Task: estimate the r2SCAN+U result for V2NbO6 (Pc, no. 7).
Answer: energy change from FM to the most stable non-FM ordering 5 meV per magnetic atom

Task: estimate the r2SCAN+U result for Ni7YAg23KF48 (P-1, no. 2) (remark: the magnetic order is undecided).
Answer: energy change from FM to the most stable non-FM ordering -44 meV per magnetic atom

Q: What does r2SCAN give for Sr7Ru12O40 (P-1, no. 2)?
A: The energy change from FM to the most stable non-FM ordering is -205 meV per magnetic atom.

Task: estimate the r2SCAN result for RbCr3O5 (P21/m).
Answer: energy change from FM to the most stable non-FM ordering -75 meV per magnetic atom